DFT results

Compound; Symmetry; Case; Theory; Remark; Result
InGaZnO4 (amorphous, low density, 5.53 g/cm³); -; O atom (bonded to 2 In and 1 Ga at 1.83 to 2.15 Å), pristine, quenched model 8; HSE06 on r²SCAN geometries; "such values missed their lab check; a learned potential made the glass"; quadrupole coupling C_Q of ¹⁷O 4.66 MHz
dissociative electron attachment to gas-phase SiH3O yielding Si(O)H2⁻ + H; -; parent molecule: siloxy radical; B2GP-PLYP-D3(BJ)//ωB97X-D3(BJ); not checked against measurements; thermochemical threshold energy at 0 K 0.41 eV
Ti_W defect 4.4 Å below the W(110) surface; -; -; rev-vdW-DF2; -; "height of Ti above the clean surface's top atoms -4.43 Å; displacement of Ti from the lattice site 0.01 Å; distance from Ti to the nearest W 2.74 Å; Bader charge of Ti 1.10 e; largest displacement of a host atom 0.02 Å"
amorphous In-Ga-O with In:Ga = 1:1; -; "O atom (bonded to 1 In and 2 Ga; 3.06 Å from the defect) at interstitial H (charge -1; as H on metal; nearest metals In at 1.8 Å, Ga at 2.7 Å, In at 2.8 Å, Ga at 2.9 Å and Ga at 3.1 Å)"; HSE06 on r²SCAN geometries; "such values missed their lab check; a learned potential made the glass; usually not the lowest form at this charge"; quadrupole coupling C_Q of ¹⁷O 5.39 MHz
substitutional nitrogen impurity (N_O) in an amorphous oxide of In and Zn in the atomic ratio 1:2; -; EF at the conduction band edge, referenced to half the total energies of N2 and O2; DD-PBE0; "a learned potential made the glass; not checked against measurements, and a related check on crystals missed; a single hole may be bound too weakly"; standard deviation over sites of the formation energy (charge 0) 0.18 eV
added In atom in a-Al3O3N; -; +3 charge state, Fermi level at the middle of the gap, averaged over supercells using the most stable site in each; DD-PBE0 on r²SCAN geometries; "not checked against measurements; a learned potential made the glass"; solution energy (against a free In atom) -0.88 eV
rutile-type TiO2 with 1 Si substituted for Ti per 8 formula units; -; (101) film coherently strained to MoO2, space group P1, axes of the ideal rutile cell, single domain at 0 K and constant strain; r²SCAN+rVV10 with PBEsol's Born charges and ε∞; "this method missed its lab check; the cell is polar, so this may be a frozen ferroelectric's response; undoped rutile TiO2 comes out much too soft"; "mean static permittivity 86.3; static permittivity normal to the film 57.2; static permittivity along a 81.0; static permittivity along b 99.0; static permittivity along c 79.0"
Al3Zr; Pm-3m; Al on Zr's site; RPBE + dilute-defect thermodynamics with r²SCAN vibrations; not checked against measurements; "log10 of the equilibrium concentration per lattice site at 400 °C (stoichiometric crystal) -10.0; log10 of the equilibrium concentration per lattice site at 400 °C (0.2 at.% excess Al) -7.1; log10 of the equilibrium concentration per lattice site at 400 °C (0.2 at.% excess Zr) -12.6"